First-principles data

The neutral O vacancy (VO) in orthorhombic cobalt(II) chromate (CoCrO4) [Cmcm, No. 63] (8f site at (0, 0.25, 0.04), O-rich conditions) was studied in r2SCAN+U, where its formation energy equals 3.21 eV.
A neutral Te vacancy in Hg3CdTe4 [P-43m] (Te-rich) was studied in r2SCAN+rVV10 (remark: ends as Hg on Te's site beside a vacancy of Hg), where its formation energy equals 1.54 eV.
The neutral Pd vacancy (VPd) in orthorhombic FePd2Se2 [Ibam, No. 72] (Pd-rich) was studied in DFT-r2SCAN, where its formation energy equals 0.20 eV.
The neutral Pb vacancy (VPb) in cubic Pb7SnTe8 [Fm-3m, No. 225] (Wyckoff position 4a at (0, 0, 0), Pb-rich limit) was studied in r2SCAN+rVV10, where its formation energy equals 1.29 eV.
Within r2SCAN+rVV10, the neutral vanadium vacancy (Vac_{V}) in monoclinic VSbS4 [C2/m, No. 12] (V-rich) is found to have a formation energy of 5.05 eV.
The neutral Ru vacancy (VRu) in hexagonal WRu3 [P-6m2, No. 187] (Ru-rich growth, Wyckoff site 1b at x = 0, y = 0, z = 0.5) was studied in DFT-r2SCAN, where its formation energy equals 2.70 eV.
Within r2SCAN+rVV10, the neutral O vacancy (VO) in monoclinic Sn5O6 [P2_1/c, No. 14] (Wyckoff position 4e at (0.46, 0.19, 0.13), O-rich limit) is found to have a formation energy of 4.05 eV.
The neutral Pr vacancy (VPr) in hexagonal PrCd2 [P6/mmm, No. 191] (Pr-rich) was studied in DFT-r2SCAN, where its formation energy equals 2.16 eV.